Computed values

clean a-HfO2 slab, surface Hf atom (bonded to 5 O, and to Cl of the adsorbate; 1.7 Å below the adsorbate-free surface's top heavy atom) beside reacted SiMe3Cl (split into C3H9Si (on O) and Cl (on Hf)), areal coverage of 0.84 per square nanometer
functional: HSE06 ΔSCF on r2SCAN+rVV10 geometries
remark: its lab check passed, but had no case like this; one small patch, and a learned potential made the glass; other products may be lower; less sure for a transition metal in a compound
core-level Hf 4f7/2 binding-energy shift (relative to the substrate's own line): 0.26 eV